First-principles data

monoclinic Ag4K2Se3 (space group C2/m, no. 12) | DFT-r2SCAN | elastic constant C11: 43.8 GPa | elastic constant C12: 24.7 GPa | elastic constant C13: 22.0 GPa | elastic constant C22: 67.1 GPa | elastic constant C23: 21.1 GPa | elastic constant C33: 52.2 GPa
tetragonal InAg4Ba2Ge3 (space group P-4m2, no. 115) | DFT-r2SCAN | barium 5p occupation number per atom: 6.0 | centroid of the occupied Ba 5p PDOS (EF = 0): -13.41 eV | silver 4d occupation number per atom: 9.8 | centroid of the occupied Ag 4d PDOS (EF = 0): -4.97 eV | indium 5s occupation number per atom: 1.4 | centroid of the occupied In 5s PDOS (EF = 0): -5.29 eV
Rb2UF6 (space group Cmcm) | DFT-HSE06 | electron effective mass along the lightest direction: 47 m_0 | electron DOS mass mde: 25 m_0 | effective density of states in the conduction band at 300 K: 3.1e+21 cm⁻³ | smallest eigenvalue of the hole effective mass tensor: 22 m_0 | DOS effective mass m*_DOS (holes): 18 m_0 | effective density of states in the valence band at 300 K: 2e+21 cm⁻³
YSc4Ru5 (space group P4/mmm) | DFT-r2SCAN | plasma frequency: 6.69 eV | root-mean-square Fermi velocity: 6.14 ×10⁵ m/s | resistivity–mean free path product (ρλ): 7.51 ×10⁻¹⁶ Ω m² | lowest plasma frequency ωp: 5.95 eV | Drude plasma energy (maximum over directions): 7.02 eV | best-axis ρλ: 6.91 ×10⁻¹⁶ Ω m²
tetragonal BiAu2Mg (space group P4/mmm, no. 123) | DFT-r2SCAN | absolute value of eQV_zz/h at the bismuth nucleus: 79.8 MHz | Bi NQR frequency ν_NQR (highest line): 13.3 MHz
monoclinic C4H11BBrF4N (space group P2_1/m, no. 11) | r2SCAN+rVV10 | elastic constant C46: -0.7 GPa
trigonal VSnRbCl6 (space group P312, no. 149) | r2SCAN+U+rVV10 | mean atoms-in-molecules (AIM) charge on Rb: 0.88 e | mean atoms-in-molecules (AIM) charge on Sn: 1.38 e | mean atoms-in-molecules (AIM) charge on V: 1.78 e | mean atoms-in-molecules (AIM) charge on Cl: -0.67 e
orthorhombic In3RhY2 (space group Pmm2, no. 25) | DFT-r2SCAN | lightness (L*): 77 | colour parameter a*: 2 | b* coordinate in CIELAB colour space: 4 | metric chroma C*ab: 4
tetragonal BiGa3Au4La2 (space group P-4m2, no. 115) | DFT-r2SCAN | Bi 6p PDOS at EF (states/eV/Bi atom): 0.37
orthorhombic NbAsO4 (space group Pnna, no. 52) | r2SCAN with spin–orbit coupling | valence-band spin splitting: 0.00 meV | spin-splitting parameter α of the valence band: 0.00 eV Å | CB spin splitting: 0.00 meV | CB spin-splitting coefficient α: 0.00 eV Å
tetragonal Pt2FeMg (space group P4/mmm, no. 123) | DFT-r2SCAN | DOS at EF: 0.24 per eV per atom
cubic Rh5NiS8 (space group F-43m, no. 216) | DFT-r2SCAN | Re(ε) at 633 nm: 9.1 | Im(ε) at 633 nm: 15
Rb2AcUS4 (space group P2/m) | r2SCAN+rVV10 | mean atoms-in-molecules (AIM) charge on Rb: 0.80 e | mean atoms-in-molecules (AIM) charge on Ac: 2.03 e | mean atoms-in-molecules (AIM) charge on U: 1.94 e | mean atoms-in-molecules (AIM) charge on S: -1.39 e
monoclinic C6H10CoN2O8 (space group C2/c, no. 15) | r2SCAN+U+rVV10 | rigidity modulus: 10.1 GPa | Young modulus: 27.4 GPa | Poisson's coefficient ν: 0.36 | ρ: 2.00 g/cc | bulk modulus of elasticity: 29.9 GPa | AU: 6.8
monoclinic Ti4C2ON (space group P2/m, no. 10) | DFT-r2SCAN | ΔEf: -1.73 eV/atom
hexagonal AlCuHf (space group P-62m, no. 189) | DFT-r2SCAN | C_abs/V of a small sphere in water (400–700 nm): 14 μm²/μm³ | C_abs/V of a small sphere in water (700–1350 nm): 4.2 μm²/μm³